Simulation summary

1. orthorhombic Au1 K1 S1 (Cmcm), neutral sulfur vacancy defect, calculated in a cell of 24 atoms: HSE06@PBE calculated widest gap near the Fermi level 2.973 eV, calculated gap between filled and empty levels 2.973 eV
2. Y2ScInN4 (Cm): r²SCAN calculated widest gap near the Fermi level 1.364 eV, calculated gap between filled and empty levels 1.364 eV
3. orthorhombic O5 Ta2 (Cmmm), neutral oxygen vacancy defect (site 3 of 3), calculated in a cell of 28 atoms: HSE06@PBE calculated widest gap near the Fermi level 2.090 eV, calculated gap between filled and empty levels 2.090 eV [experiment: undoped O5 Ta2 (phase not stated): band gap 4.2 eV (300 K)]
4. Y3In2Al2GaN8 (Cm): PBE calculated widest gap near the Fermi level 1.323 eV, calculated gap between filled and empty levels 1.323 eV